Calculations on a (001)-oriented film of Co2Ag2Cu (approximately 11 Å thick, indexed in the unit cell of the ordered structure) with HSE06 hybrid DFT yield a mean density of states in a window of roughly ±0.2 eV centred on EF of 0.254 states/eV per atom, a spin polarization near EF of -17.71 % and a maximum local spin moment of 2.042 μB. Calculations on the (100) surface of Ti2TaW2Mo4 (space group C2/m) (19.1 Å film) with rVV10 yield a mean density of states in a window of roughly ±0.2 eV centred on EF of 0.855 states/eV per atom. With WC, we obtain for Ta5W (space group P4/mmm) a mean density of states in a window of roughly ±0.2 eV centred on EF of 1.114 states/eV per atom. With DFT (PBEsol), we obtain for the (11-20) surface of MnPtGe (space group P-6m2) (6.4 Å film) a mean density of states in a window of roughly ±0.2 eV centred on EF of 0.511 states/eV per atom, a spin polarization near EF of -32.10 % and a maximum local spin moment of 3.884 μB. With HSE06 hybrid DFT, we obtain for a (111)-oriented surface of CuSn2 (space group Fm-3m) (11.1 Å slab) (remark: doubtful) a mean density of states in a window of roughly ±0.2 eV centred on EF of 0.428 states/eV per atom. Calculations on the (10-10) surface of MgScGa (space group P-62m) (6.0 Å film) with r2SCAN meta-GGA yield a mean density of states in a window of roughly ±0.2 eV centred on EF of 0.960 states/eV per atom. With HSE06 hybrid DFT, we obtain for a (110)-oriented surface of La3Zn2Al (space group P4/mmm) (13.0 Å slab) a mean density of states in a window of roughly ±0.2 eV centred on EF of 0.605 states/eV per atom. With r²SCAN+SOC, we obtain for a (11-20)-oriented surface of Pt2SnBi (space group P-6m2) (4.2 Å slab) (remark: doubtful) a mean density of states in a window of roughly ±0.2 eV centred on EF of 0.318 states/eV per atom. Calculations on L12 Pt3Sn (space group Pm-3m) with vdW-DF2 yield a mean density of states in a window of roughly ±0.2 eV centred on EF of 0.301 states/eV per atom and a Fermi-surface average of vF of 3.048 10⁵ m/s. Calculations on a (110)-oriented surface of Ga2Al3O8 (space group C2/m) (14.5 Å slab) with r²SCAN+rVV10 yield a mean density of states in a window of roughly ±0.2 eV centred on EF of 0.436 states/eV per atom. Calculations on the (110) surface of TaAu5 (space group C2/m) (11.1 Å film) with r²SCAN+D3(BJ)-ATM yield a mean density of states in a window of roughly ±0.2 eV centred on EF of 0.449 states/eV per atom. With r²SCAN+D3(BJ), we obtain for a (010)-oriented surface of Ta2Mo2C3 (space group C2/m) (4.6 Å slab) (remark: doubtful) a mean density of states in a window of roughly ±0.2 eV centred on EF of 0.465 states/eV per atom. Calculations on the (110) surface of MgY2 (space group P4/mmm) (7.8 Å film) with r2SCAN meta-GGA yield a mean density of states in a window of roughly ±0.2 eV centred on EF of 1.553 states/eV per atom. Calculations on a (110)-oriented surface of Ti4CuZn (space group P4/mmm) (4.1 Å slab) with HSE06 hybrid DFT yield a mean density of states in a window of roughly ±0.2 eV centred on EF of 0.832 states/eV per atom. With r2SCAN meta-GGA, we obtain for Hf5Zn (space group Cmmm) a mean density of states in a window of roughly ±0.2 eV centred on EF of 0.872 states/eV per atom. With r2SCAN meta-GGA, we obtain for a (110) film of Ca5ZnIn4 (about 8 Å thick) a mean density of states in a window of roughly ±0.2 eV centred on EF of 0.653 states/eV per atom.